| Compound | System | Theory | Remark | Impurity segregation energy with respect to a substitutional lattice site in bulk WSi2 (negative if bound) [eV] |
|---|---|---|---|---|
| Al substituting for W at the (114)[1-10] symmetric tilt grain boundary in C11b WSi2 | substituting on the most open W site, one solute atom per 0.82 nm² | DFT (r2SCAN) | not checked against measurements | -1.27 |